Computed values

compound; symmetry; method; result
Al3PAs2; P3m1; PBEsol; "hole effective mass (harmonic mean over directions) 0.338 m_e; modulus of rigidity (Hill average) 40.07 GPa; Hill-averaged Young's modulus 102.4 GPa; elastic stiffness constant C11 136.0 GPa; elastic stiffness constant C12 53.74 GPa"
SrCaSn2O6; No. 44; r2SCAN; E_f -2.50 eV per atom